{"formula": "ordered Sn0.25Si0.75", "sg": "P-4m2", "case": "under biaxial strain of -1% in the (110) plane", "xc": "GFN1-xTB (tight binding)", "remark": "without LO-TO splitting", "highest-frequency Γ mode without LO–TO splitting [cm^-1]": 465}
{"formula": "ordered In0.5Ga0.5N", "sg": "P3m1", "xc": "PET-MAD-S 1.6 (machine-learned potential)", "remark": "without LO-TO splitting", "highest-frequency Γ mode without LO–TO splitting [cm^-1]": 659}